[DFT-r2SCAN] Sm2(CN2)NCl in Cmmm: electron density of states mass = 0.76 m_e, effective density of conduction states at 300 K = 1.7e+19 per cm³, distance to the next conduction band = 0.80 eV, hole mass = 1.3 m_e, hole density of states mass = 1.6 m_e, effective density of valence states at 300 K = 5.3e+19 per cm³
[DFT-r2SCAN] half-Heusler ErNiSb: electron density of states mass = 2.7 m_e, effective density of conduction states at 300 K = 1.1e+20 per cm³, distance to the next conduction band = 2.09 eV, hole mass = 0.32 m_e, hole density of states mass = 0.97 m_e, effective density of valence states at 300 K = 2.4e+19 per cm³
[DFT-r2SCAN] RbTl(BF4)2 in R-3m: electron density of states mass = 0.89 m_e, effective density of conduction states at 300 K = 2.1e+19 per cm³, distance to the next conduction band = 1.92 eV, hole mass = 5.4 m_e, hole density of states mass = 12 m_e, effective density of valence states at 300 K = 1.1e+21 per cm³
[r2SCAN+rVV10] Rb3KTl2I6 in C2/m: electron density of states mass = 0.65 m_e, effective density of conduction states at 300 K = 1.3e+19 per cm³, distance to the next conduction band = 0.79 eV, hole mass = 5.0 m_e, hole density of states mass = 9.2 m_e, effective density of valence states at 300 K = 7e+20 per cm³
[DFT-r2SCAN] Zr2ON2 in P1: electron density of states mass = 0.74 m_e, effective density of conduction states at 300 K = 1.6e+19 per cm³, distance to the next conduction band = 0.63 eV, hole mass = 2.5 m_e, hole density of states mass = 4.7 m_e, effective density of valence states at 300 K = 2.5e+20 per cm³
[r2SCAN+rVV10] SiBrCl in Cc: electron density of states mass = 2.2 m_e, effective density of conduction states at 300 K = 8.3e+19 per cm³, distance to the next conduction band = 1.09 eV, hole mass = 0.69 m_e, hole density of states mass = 2.4 m_e, effective density of valence states at 300 K = 9.1e+19 per cm³
[r2SCAN+rVV10] WMo2Se4S2 in P3m1: electron density of states mass = 1.1 m_e, effective density of conduction states at 300 K = 3e+19 per cm³, distance to the next conduction band = 0.59 eV, hole mass = 1.0 m_e, hole density of states mass = 0.93 m_e, effective density of valence states at 300 K = 2.3e+19 per cm³
[r2SCAN+rVV10] C11H12F6 in P-1: electron density of states mass = 12 m_e, effective density of conduction states at 300 K = 1.1e+21 per cm³, distance to the next conduction band = 0.05 eV, hole mass = 16 m_e, hole density of states mass = 9.5 m_e, effective density of valence states at 300 K = 7.4e+20 per cm³
[r2SCAN+U] Ca5VO6 in C2/m: electron density of states mass = 1.7 m_e, effective density of conduction states at 300 K = 5.6e+19 per cm³, distance to the next conduction band of its spin = 0.37 eV, hole mass = 13 m_e, hole density of states mass = 12 m_e, effective density of valence states at 300 K = 1e+21 per cm³
[r2SCAN+rVV10] Nb3SBr3Cl4 in P3m1: electron density of states mass = 5.6 m_e, effective density of conduction states at 300 K = 3.3e+20 per cm³, distance to the next conduction band = 0.66 eV, hole mass = 6.9 m_e, hole density of states mass = 9.9 m_e, effective density of valence states at 300 K = 7.8e+20 per cm³
[DFT-r2SCAN] BaCu(SeO3)2 in P21/c: electron density of states mass = 13 m_e, effective density of conduction states at 300 K = 1.1e+21 per cm³, distance to the next conduction band of its spin = 0.00 eV, distance to the conduction bottom of the other spin = 2.37 eV, hole mass = 8.3 m_e, hole density of states mass = 6.1 m_e
[r2SCAN+rVV10] Rb3Pb2I2Br5 in I4/mmm: electron density of states mass = 0.78 m_e, effective density of conduction states at 300 K = 1.7e+19 per cm³, distance to the next conduction band = 0.00 eV, hole mass = 0.36 m_e, hole density of states mass = 0.76 m_e, effective density of valence states at 300 K = 1.7e+19 per cm³
[r2SCAN+rVV10] CaEuH2I2 in P4mm: electron density of states mass = 0.37 m_e, effective density of conduction states at 300 K = 5.6e+18 per cm³, distance to the next conduction band of its spin = 0.04 eV, distance to the conduction bottom of the other spin = 0.04 eV, hole density of states mass = 34 m_e, effective density of valence states at 300 K = 5e+21 per cm³
[r2SCAN+rVV10] C16H40CuN14 in I4/m: electron density of states mass = 15 m_e, effective density of conduction states at 300 K = 1.5e+21 per cm³, distance to the next conduction band of its spin = 2.72 eV, distance to the conduction bottom of the other spin = 2.66 eV, hole density of states mass = 13 m_e, effective density of valence states at 300 K = 1.2e+21 per cm³
[r2SCAN+rVV10] C26H20Mn2N4O12P2 in P-1: electron density of states mass = 4.2 m_e, effective density of conduction states at 300 K = 2.1e+20 per cm³, distance to the next conduction band of its spin = 0.29 eV, hole density of states mass = 20 m_e, effective density of valence states at 300 K = 2.3e+21 per cm³, distance to the next valence band of its spin = 0.25 eV
[r2SCAN+rVV10] BaCa5Te6 in C2/m: electron density of states mass = 0.96 m_e, effective density of conduction states at 300 K = 2.4e+19 per cm³, distance to the next conduction band = 0.50 eV, hole mass = 0.62 m_e, hole density of states mass = 0.93 m_e, effective density of valence states at 300 K = 2.3e+19 per cm³
[DFT-r2SCAN] MgCr2V2S8 in Imm2: electron density of states mass = 4.7 m_e, effective density of conduction states at 300 K = 2.6e+20 per cm³, distance to the next conduction band of its spin = 0.00 eV, distance to the conduction bottom of the other spin = 0.38 eV, hole mass = 3.7 m_e, hole density of states mass = 2.7 m_e
[r2SCAN+rVV10] K3SbTe3 in P213: electron density of states mass = 12 m_e, effective density of conduction states at 300 K = 1e+21 per cm³, distance to the next conduction band = 0.00 eV, hole mass = 5.6 m_e, hole density of states mass = 10 m_e, effective density of valence states at 300 K = 8.5e+20 per cm³
[r2SCAN+U] Co3P6O20 in C2221: electron density of states mass = 8.4 m_e, effective density of conduction states at 300 K = 6.1e+20 per cm³, distance to the next conduction band of its spin = 0.00 eV, distance to the conduction bottom of the other spin = 0.98 eV, hole mass = 5.7 m_e, hole density of states mass = 2.8 m_e
[DFT-r2SCAN] TlAg2GaF6 in R-3: electron density of states mass = 0.78 m_e, effective density of conduction states at 300 K = 1.7e+19 per cm³, distance to the next conduction band = 1.90 eV, hole mass = 34 m_e, hole density of states mass = 36 m_e, effective density of valence states at 300 K = 5.3e+21 per cm³
[r2SCAN+U] Rb2Co2O3 in Pnma: electron density of states mass = 0.51 m_e, effective density of conduction states at 300 K = 9e+18 per cm³, distance to the next conduction band of its spin = 0.42 eV, distance to the conduction bottom of the other spin = 0.18 eV, hole mass = 4.5 m_e, hole density of states mass = 5.5 m_e
[DFT-r2SCAN] Tl2YNpO8 in Cmmm: electron density of states mass = 33 m_e, effective density of conduction states at 300 K = 4.7e+21 per cm³, distance to the next conduction band = 0.32 eV, hole mass = 1.0 m_e, hole density of states mass = 4.1 m_e, effective density of valence states at 300 K = 2.1e+20 per cm³
[DFT-r2SCAN] Sr3Si8P14 in P21/c: electron density of states mass = 2.0 m_e, effective density of conduction states at 300 K = 6.9e+19 per cm³, distance to the next conduction band = 0.00 eV, hole mass = 0.55 m_e, hole density of states mass = 0.77 m_e, effective density of valence states at 300 K = 1.7e+19 per cm³
[r2SCAN+U] Ag2NiFeF7 in Imma: electron density of states mass = 8.9 m_e, effective density of conduction states at 300 K = 6.7e+20 per cm³, distance to the next conduction band of its spin = 0.02 eV, distance to the conduction bottom of the other spin = 0.91 eV, hole mass = 8.7 m_e, hole density of states mass = 6.8 m_e
[DFT-r2SCAN] La2Hf2O7 in P21: electron density of states mass = 5.9 m_e, effective density of conduction states at 300 K = 3.6e+20 per cm³, distance to the next conduction band = 0.00 eV, hole mass = 10 m_e, hole density of states mass = 9.4 m_e, effective density of valence states at 300 K = 7.2e+20 per cm³
[DFT-r2SCAN] SnSbF5 in Cc: electron density of states mass = 4.7 m_e, effective density of conduction states at 300 K = 2.5e+20 per cm³, distance to the next conduction band = 0.24 eV, hole mass = 2.2 m_e, hole density of states mass = 2.6 m_e, effective density of valence states at 300 K = 1.1e+20 per cm³
[DFT-r2SCAN] Zn8Se7S in F-43m: electron density of states mass = 0.14 m_e, effective density of conduction states at 300 K = 1.3e+18 per cm³, distance to the next conduction band = 1.05 eV, hole mass = 0.67 m_e, hole density of states mass = 2.0 m_e, effective density of valence states at 300 K = 7e+19 per cm³
[r2SCAN+rVV10] Cs2BaCu2Cl6 in C2/m: electron density of states mass = 0.47 m_e, effective density of conduction states at 300 K = 8.1e+18 per cm³, distance to the next conduction band = 0.56 eV, hole mass = 8.4 m_e, hole density of states mass = 8.8 m_e, effective density of valence states at 300 K = 6.6e+20 per cm³
[DFT-r2SCAN] BaCa2Zr2O7 in Imm2: electron density of states mass = 0.91 m_e, effective density of conduction states at 300 K = 2.2e+19 per cm³, distance to the next conduction band = 0.12 eV, hole mass = 1.9 m_e, hole density of states mass = 4.0 m_e, effective density of valence states at 300 K = 2e+20 per cm³
[r2SCAN+rVV10] BSF in Amm2: electron density of states mass = 1.8 m_e, effective density of conduction states at 300 K = 6.1e+19 per cm³, distance to the next conduction band = 2.47 eV, hole mass = 0.86 m_e, hole density of states mass = 1.2 m_e, effective density of valence states at 300 K = 3.2e+19 per cm³
[r2SCAN+rVV10] Ba3GeN in C2/m: electron density of states mass = 1.1 m_e, effective density of conduction states at 300 K = 2.9e+19 per cm³, distance to the next conduction band = 0.48 eV, hole mass = 0.51 m_e, hole density of states mass = 1.1 m_e, effective density of valence states at 300 K = 3.1e+19 per cm³
[r2SCAN+rVV10] Ga2S3 in I41md: electron density of states mass = 0.96 m_e, effective density of conduction states at 300 K = 2.4e+19 per cm³, distance to the next conduction band = 0.16 eV, hole mass = 1.1 m_e, hole density of states mass = 2.4 m_e, effective density of valence states at 300 K = 9.2e+19 per cm³